DFT results

Formula  Symmetry  Case  Functional  Remark  Orientationally averaged specific residual resistivity (dilute limit) [μΩ cm per at.%]  Specific residual resistivity along the a axis (dilute limit) [μΩ cm per at.%]  Specific residual resistivity along the b axis (dilute limit) [μΩ cm per at.%]  Specific residual resistivity along the c axis (dilute limit) [μΩ cm per at.%]
HfAl  Cmcm, #63  hafnium monovacancy  r²SCAN + defect scattering theory  not checked against measurements  42.8  17.9  62.3  48.4